Computed values

At the DFT-r2SCAN level, carbon on the oxygen site with added hydrogen near the interface of a-SiO2 on a-InGaZnO4 (distance from interface 1 into the amorphous InGaZnO4: 4.0 Å) (remark: one site in one model; shallow levels aren't counted; the passivant doesn't stay bonded at the defect; includes a wider rearrangement of the stack) shows a Fermi-level-independent charge state in the band gap of amorphous InGaZnO4 of 7 e. At the HISS level, substitutional Y on an Al site near the amorphous Al2O3/amorphous InGaZnO4 interface (at a depth of 0.5 Å in amorphous InGaZnO4 from interface 2, 4-fold coordinated by O) (remark: one site in one model; shallow levels aren't counted; includes a wider rearrangement of the stack) shows a Fermi-level-independent charge state in the band gap of amorphous InGaZnO4 of 0.00 e.